First-principles data

r²SCAN+rVV10 predicts that EuYAgTe3 [Cmcm] has a Js of 0.46 T.

r²SCAN+U gives Bi17W3O34 [P1] a hole eff. mass (11° from [1−10]) of 19 m₀ and a hole eff. mass (12° from [110]) of 40 m₀.